DFT results

Q: What does DFT-r2SCAN give for the (001) surface of SrAu2Sn2 (space group P4/nmm) (ending in half a plane of Au over 2 Sn)?
A: The work function φ is 4.71 eV.

Task: estimate the DFT-HSE06 result for Zr6O11(100) (space group Pmm2, #25) (terminated by Zr3O6 over Zr3O5, from the bulk band edges).
Answer: ionization energy 3.11 eV

Task: estimate the DFT-r2SCAN result for PtNiSi2(001) (space group P21/m, #11) (terminated by Si over Pt).
Answer: surface energy 1.58 J/m2

Task: estimate the r²SCAN with HSE06 band edges result for interstitial hydrogen (H_i) in fluorite CaF2 (in the growth environment that most promotes this defect).
Answer: formation energy at the VBM for charge state +1 -2.76 eV, formation energy at the VBM for charge state 0 3.21 eV and formation energy at the VBM for charge state -1 8.95 eV